Simulation summary

When HfGeO4 (010) (space group No. 65) (10.0 Å thick) is calculated with PBE, the mean nearest-neighbour distance is 1.959 Å, the distance between the top and bottom atomic planes of the slab is 9.239 Å and the shortest interatomic distance d_min is 1.869 Å. We ran PBEsol on the (11-20) surface of ferroelectric LiNbO3 (space group R3c) (5.1 Å film) and found that its mean nearest-neighbour distance is 1.853 Å, its distance between the top and bottom atomic planes of the slab is 4.731 Å and its shortest interatomic distance d_min is 1.785 Å. When a (10-10) film of Ru (about 12 Å thick, with Fe for the outermost Ru) is calculated with PBEsol, the mean nearest-neighbour distance is 2.574 Å, the thickness between the outermost atoms is 9.651 Å and the nearest-neighbour separation between a substitutional atom and the host film is 2.522 Å. We ran r2SCAN on MnP-type PtSi (010) (3.6 Å thick) and found that its mean nearest-neighbour distance is 2.428 Å, its distance between the top and bottom atomic planes of the slab is 2.615 Å and its shortest interatomic distance d_min is 2.428 Å. When a sheet of HfSTe (space group C2/m) (2 layers) is calculated with PBE+D3(BJ), the mean nearest-neighbour distance is 2.651 Å, the thickness between the outermost atoms is 10.36 Å and the mean interlayer spacing ⟨d⟩ is 6.503 Å. When HfTa2NbO8 (010) (space group No. 44) (7.0 Å thick) is calculated with PBE, the mean nearest-neighbour distance is 1.976 Å, the distance between the top and bottom atomic planes of the slab is 6.354 Å and the shortest interatomic distance d_min is 1.857 Å. When Mo2As2O (0001) (space group No. 166) (12.6 Å thick) is calculated with PBEsol, the mean nearest-neighbour distance is 2.098 Å, the distance between the top and bottom atomic planes of the slab is 11.09 Å and the shortest interatomic distance d_min is 1.747 Å. When the (11-20) surface of MnFePtNi (space group R3m) (4.0 Å film) is calculated with PBEsol (remark: not the ground state), the mean nearest-neighbour distance is 2.443 Å, the distance between the top and bottom atomic planes of the slab is 2.877 Å and the shortest interatomic distance d_min is 2.249 Å. When InGaBi2 (001) (space group No. 137) (19.7 Å thick) is calculated with PBE, the mean nearest-neighbour distance is 3.039 Å, the distance between the top and bottom atomic planes of the slab is 18.44 Å and the shortest interatomic distance d_min is 2.989 Å. When TiMoN (100) (space group No. 119) (6.4 Å thick) is calculated with PBE, the mean nearest-neighbour distance is 2.041 Å, the distance between the top and bottom atomic planes of the slab is 4.646 Å and the shortest interatomic distance d_min is 1.982 Å. When pyrite-type PdAs2 (001) (9.1 Å thick) is calculated with PBE, the mean nearest-neighbour distance is 2.474 Å, the distance between the top and bottom atomic planes of the slab is 7.168 Å and the shortest interatomic distance d_min is 2.455 Å. When InAlN2 (010) (space group No. 8) (6.6 Å thick) is calculated with r2SCAN, the mean nearest-neighbour distance is 1.900 Å, the distance between the top and bottom atomic planes of the slab is 5.326 Å and the shortest interatomic distance d_min is 1.795 Å. We ran PBE on Mg2CdHgTe4 (010) (space group No. 8) (9.3 Å thick) and found that its mean nearest-neighbour distance is 2.789 Å, its distance between the top and bottom atomic planes of the slab is 7.526 Å and its shortest interatomic distance d_min is 2.757 Å. We ran PBEsol on Cd2MgSe3 (100) (space group No. 119) (4.3 Å thick) and found that its mean nearest-neighbour distance is 2.538 Å, its distance between the top and bottom atomic planes of the slab is 2.630 Å and its shortest interatomic distance d_min is 2.505 Å. When a (110) film of Ni (about 7 Å thick, with Cu for the outermost Ni) is calculated with PBEsol, the mean nearest-neighbour distance is 2.446 Å, the thickness between the outermost atoms is 6.124 Å and the nearest-neighbour separation between a substitutional atom and the host film is 2.446 Å. We ran PBE on a sheet of InCrFe2O4Cl4 (remark: not the ground state) and found that its mean nearest-neighbour distance is 2.117 Å, its thickness between the outermost atoms is 5.432 Å, its length of lattice vector a is 3.734 Å, its b-axis length is 6.866 Å, its average distance d_avg from Cr to the 4 nearest atoms is 1.911 Å and its average distance d_avg from Fe to the 4 nearest atoms is 2.122 Å.